| crystal | space group | functional | average volume per atom [Å³ per atom] |
|---|---|---|---|
| MgZr5Zn3 | P63/mcm | r²SCAN | 19.8 |
| Rh5Zn2InB2 | P4/mbm | r²SCAN | 13.1 |
| CaLi₄As₂ | R3̄m | r²SCAN | 17.9 |
| RhCuCsBr₆ | C2 | r2SCAN+rVV10 | 33.2 |